Calculations on TlIClF [No. 11] with r2SCAN meta-GGA yield a clamped-ion dielectric permittivity ε(∞) of 4.17. With r2SCAN meta-GGA, we obtain for ordered KTa0.5Nb0.5O3 [No. 8] (NSP calculation) a mass per unit volume of 5.79 g/cm³ and a cohesion energy of 6.16 eV atom⁻¹. Calculations on Sr2PbWO6 [No. 14] with r2SCAN meta-GGA yield a calculated smallest valence-to-conduction band separation at the same k-point of 2.21 eV. With r²SCAN+rVV10, averaged at 300 K, we obtain for TlTaS3 [Pnma] an average effective mass of holes of 1.13 m0.